Task: estimate the DFT-PBEsol result for the (001) CaIrP surface (P2₁3, #198) (film 9.2 angstroms in thickness).
Answer: E_surf 1.51 J m-2

Task: estimate the PET-OMat-S+D3(BJ) (machine-learned potential) result for the (010) surface of Cd5S3SeTe (Imm2) (4.3 Å film).
Answer: E_surf 0.41 J m-2